Simulation summary

When SnHfS₄ in P3̄m1, trigonal is calculated with LDA, the mh* (harmonic average over directions) is 1.004 m0.
When Ar in R3̄m, rhombohedral is calculated with rVV10, the polycrystalline shear modulus in the Voigt-Reuss-Hill approximation is 2.35 GPa, the polycrystalline Young's modulus (Hill) is 6.04 GPa, the structural energy difference ΔE relative to the fcc phase is -0.01 meV atom⁻¹ and the isotropic Poisson ratio (VRH) is 0.283. In the lab, Ar (solid, Fm-3m) shows a shear modulus of 1 GPa (76.8 K, Hill average of single-crystal elastic constants), a Young's modulus of 3.5 GPa (0 K) and a Poisson's ratio of 0.27 (60 K, sonic).
We ran SevenNet-l3i5 (machine-learned potential) on SrSbAsO₆ in P312, trigonal and found that its lowest optical phonon frequency at Γ (imaginary shown as negative) is 116.0 cm⁻¹.
When Co₃Pu in R3̄m, rhombohedral (+1.5% equibiaxial strain in (0001)) is calculated with LDA (remark: doubtful), the electronic DOS in a window of about ±0.4 eV centered on the Fermi energy is 2.098 states/eV per atom, the spin polarisation in the vicinity of the Fermi level is 69.22 % and the highest spin magnetic moment among all atomic sites is 4.514 μB.
We ran PBEsol on PdTaF6 in Fm-3m (remark: without LO-TO splitting) and found that its maximum zone-center phonon frequency (no LO-TO splitting) is 672 cm⁻¹.
When MoO₃-II in P2₁/m, monoclinic (sheared by +3% between the [100] and [010] axes) is calculated with EV93, the median photon energy of the optical transitions is 5.410 eV.
When AgFe₈ in I4/mmm, tetragonal (FM state) is calculated with r2SCAN, the calculated band gap is 0.00 eV.
We ran DD-PBE0 on Al₆Se₅S in P3m1, trigonal (+3% biaxial strain parallel to (0001), zero out-of-plane strain) and found that its calculated lowest direct bandgap is 2.594 eV.
We ran HSEsol on Sn₂CuAu₇Ag in Cm, monoclinic (under uniaxial strain of -2.25% in the [100] direction) and found that its calculated band gap is 0.00 eV.
We ran HSE06 on GaSb (-2.4% biaxial strain parallel to (001), zero out-of-plane strain) and found that its calculated lowest direct bandgap is 0.970 eV. In experiments on unstrained GaSb (F-43m), the band gap is 0.68 eV (300 K).
We ran TM on zinc-blende ZnS in F-43m and found that its E − E(P63mc) is -1.46 meV atom⁻¹.
When N₃Cl in Cmc2₁, orthorhombic (4 GPa) is calculated with r2SCAN+D3(BJ), the V/N is 13.7 Å³ per atom.
When Fe2NiZnN in P4/mmm is calculated with PBEsol, the cell length a is 3.709 angstrom, the c lattice constant is 3.770 angstrom, the mass density is 7.995 g/cm3 and the mean nearest-neighbour (NN) spacing is 2.014 angstrom.
When Ba3Nb2TiO9 in P-3m1 (at 10 GPa) is calculated with PBEsol+DMFT, the maximum PM-phase persistent d-shell moment is 0.182 μB, the maximum equal-time d-shell moment is 1.457 μB and the quasiparticle mass renormalisation is 1.220.
When AlGaInSb₃ in Cm, monoclinic (under uniaxial strain of -1.5% in the [001] direction) is calculated with HSE06, the longest Sb bond length in the first coordination shell is 2.826 angstrom and the mean transverse strain ε_trans is 0.486 %.
We ran PBEsol+DMFT on Sn₂GaNiO₆ in R3, rhombohedral and found that its calculated band gap is 0.00 eV.
We ran MACE-MPA-0 (machine-learned potential) on Ag₃Pt₆Ru in P3m1, trigonal and found that its bulk modulus is 181 GPa.
When Cu₃Mo in Pmmn, orthorhombic is calculated with BEEF-vdW, the reflectance at 589 nm is 54.84 %, the index of refraction at 589 nm is 3.090, the absorption index k at 589 nm is 3.262, the index of refraction at 193 nm is 1.315 and the absorption index k at 193 nm is 1.949.
We ran r2SCAN on HgCa₂O₂Cl₂ in C2/m, monoclinic and found that its V/N is 19.9 Å³ per atom.
We ran WC on Ag₂Sc₃ in I4/mmm, tetragonal and found that its electronic DOS in a window of about ±0.2 eV centered on the Fermi energy is 1.269 states/eV per atom.
When C₄H₇BrINTe₂ in Cc, monoclinic (under uniaxial strain of +2% in the [001] direction) is calculated with r2SCAN-L, the calculated lowest direct bandgap is 2.033 eV.
When PbNiH₆ in R3̄m, rhombohedral is calculated with r2SCAN, the mass density is 6.189 g/cm3, the mean nearest-neighbour (NN) spacing is 1.626 angstrom, the cell length a is 4.617 angstrom, the c lattice constant is 11.86 angstrom and the mean distance between the hydrogen site and the 2 closest atoms is 1.776 angstrom.
When pyrite-type GeN₂ in Pa3̄, cubic (under uniaxial strain of -2% in the [111] direction) is calculated with G0W0+BSE, the reflectance at 589 nm is 19.12 % and the index of refraction at 589 nm is 2.554.
When Nb2Mo2CN3 in P3m1 (+2.4% uniaxial strain along [0001], other dimensions held) is calculated with r2SCAN+rVV10, the calculated band gap is 0.00 eV.
When Ag2HgSnS2Se2 in C2 is calculated with HSE06 (remark: doubtful: it includes the strain energy of another functional's geometry), the total-energy difference E − E(ordered Fmm2) is 0.085 meV atom⁻¹.
We ran HSE06 on ordered Rb₀.₅Na₀.₅CuH₂ in F4̄3m, cubic and found that its calculated lowest direct bandgap is 3.195 eV and its mh* (harmonic average over directions) is 0.608 m0.
When BiIn₂AuSe₂ in I4̄m2, tetragonal is calculated with r2SCAN, the ΔEf is -0.23 eV atom⁻¹.
When AlHg₂RbTe₄ in I222, orthorhombic is calculated with HSE06, the ΔEf is -0.58 eV atom⁻¹.
When GaInSrO₄ in Imma, orthorhombic is calculated with r2SCAN, the effective mass of electrons is 0.30 m0.
We ran r2SCAN on Hf2CSe in P63/mmc and found that its bulk modulus is 172 GPa.
When AuY₄AsSe₂ in Imma, orthorhombic is calculated with PET-OMAD-S (machine-learned potential), the polycrystalline shear wave velocity is 2.233 km/s and the elastic Debye temperature θD is 258.5 K.
We ran PBEsol on Pd₂Ir₇ in P6̄2m, hexagonal and found that its bulk modulus is 329 GPa.